{"formula": "MgCuO2", "sg": "I41/amd", "case": "(001) surface, 4.5 Å film", "xc": "DFT (LDA)", "⟨d_NN⟩ [angstrom]": 2.000, "film thickness t from the outermost nuclear positions [angstrom]": 2.438, "minimum nearest-neighbour distance [angstrom]": 2.000}
{"formula": "HfNiSi", "case": "(110) surface slab, thickness: approx. 10 Å, indexing: ordered cell, substitution: V for outermost Hf", "xc": "DFT-PBEsol", "⟨d_NN⟩ [angstrom]": 2.359, "height difference Δz between the highest and lowest atoms [angstrom]": 7.851, "first-neighbor distance from a substitutional site to the film's host atoms [angstrom]": 2.274}
{"formula": "ordered Sb2S1.5Te1.5", "sg": "Cm, No. 8", "case": "two-dimensional crystal, 1 layer thick", "xc": "PBE+D3(BJ)", "⟨d_NN⟩ [angstrom]": 2.793, "height difference Δz between the highest and lowest atoms [angstrom]": 7.289, "lattice constant a [angstrom]": 4.047, "lattice constant b [angstrom]": 6.963}
{"formula": "YN", "case": "(001) surface slab, about 15 Å thick, with lanthanum in place of the outermost yttrium", "xc": "DFT-PBEsol", "⟨d_NN⟩ [angstrom]": 2.384, "height difference Δz between the highest and lowest atoms [angstrom]": 12.42, "first-neighbor distance from a substitutional site to the film's host atoms [angstrom]": 2.443}
{"formula": "ZrSSe", "sg": "P3m1, No. 156", "case": "two-dimensional crystal, 1 layer thick", "xc": "r²SCAN+D3(BJ)", "⟨d_NN⟩ [angstrom]": 2.608, "height difference Δz between the highest and lowest atoms [angstrom]": 3.004, "lattice constant a [angstrom]": 3.735}
{"formula": "3R-InSe", "case": "two-dimensional crystal, 3-layer stack", "xc": "PBE+D3(BJ)", "⟨d_NN⟩ [angstrom]": 2.660, "height difference Δz between the highest and lowest atoms [angstrom]": 21.98, "average layer spacing d_avg [angstrom]": 8.301}
{"formula": "AuAg3(0001) surface", "sg": "P6_3/mmc, No. 194", "case": "9.4 Å slab", "xc": "DFT-PBEsol", "⟨d_NN⟩ [angstrom]": 2.857, "film thickness t from the outermost nuclear positions [angstrom]": 6.997, "minimum nearest-neighbour distance [angstrom]": 2.853}
{"formula": "Ti3Mo4(110) surface", "sg": "C2/m, No. 12", "case": "4.2 Å slab", "xc": "DFT-PBE", "⟨d_NN⟩ [angstrom]": 2.456, "film thickness t from the outermost nuclear positions [angstrom]": 2.828, "minimum nearest-neighbour distance [angstrom]": 2.443}
{"formula": "LaLuS3(100) surface", "sg": "P2_1/m, No. 11", "case": "13.7 Å slab", "xc": "DFT-PBE", "⟨d_NN⟩ [angstrom]": 2.694, "film thickness t from the outermost nuclear positions [angstrom]": 13.30, "minimum nearest-neighbour distance [angstrom]": 2.520}
{"formula": "AgS", "sg": "C2/c", "case": "(010) surface, 8.5 Å film", "xc": "DFT-PBEsol", "⟨d_NN⟩ [angstrom]": 2.470, "film thickness t from the outermost nuclear positions [angstrom]": 5.556, "minimum nearest-neighbour distance [angstrom]": 2.458}
{"formula": "zinc-blende BN(110) surface", "case": "7.7 Å slab", "xc": "DFT-PBE", "⟨d_NN⟩ [angstrom]": 1.516, "film thickness t from the outermost nuclear positions [angstrom]": 6.402, "minimum nearest-neighbour distance [angstrom]": 1.459}
{"formula": "Cd2HgS2Se", "sg": "P3m1", "case": "(11-20) surface, 8.6 Å film", "xc": "DFT-PBE", "⟨d_NN⟩ [angstrom]": 2.535, "film thickness t from the outermost nuclear positions [angstrom]": 7.092, "minimum nearest-neighbour distance [angstrom]": 2.501}
{"formula": "TiO2", "case": "(100) surface slab, about 9 Å thick, with selenium in place of the outermost oxygen", "xc": "DFT-PBE", "⟨d_NN⟩ [angstrom]": 2.013, "height difference Δz between the highest and lowest atoms [angstrom]": 10.43, "first-neighbor distance from a substitutional site to the film's host atoms [angstrom]": 2.511}
{"formula": "GaAlAsBi(11-20) surface", "sg": "R3m, No. 160", "case": "10.8 Å slab", "xc": "DFT-PBE", "⟨d_NN⟩ [angstrom]": 2.555, "film thickness t from the outermost nuclear positions [angstrom]": 9.620, "minimum nearest-neighbour distance [angstrom]": 2.456}
{"formula": "GaF3", "sg": "R-3c", "case": "(10-10) surface, 5.7 Å film", "xc": "DFT-PBEsol", "⟨d_NN⟩ [angstrom]": 1.827, "film thickness t from the outermost nuclear positions [angstrom]": 6.429, "minimum nearest-neighbour distance [angstrom]": 1.764}
{"formula": "ordered In0.8Ga0.2As(100) surface", "sg": "Imm2, No. 44", "case": "8.6 Å slab", "xc": "DFT-PBE", "⟨d_NN⟩ [angstrom]": 2.588, "film thickness t from the outermost nuclear positions [angstrom]": 7.168, "minimum nearest-neighbour distance [angstrom]": 2.464}